Calculated properties

formula & theory & energy at the lower step edge relative to the terrace [eV] \\
\hline
a single Au adatom at a B step (with a triangular microfacet) of Pt(111) & GGA-PBEsol & -0.717 \\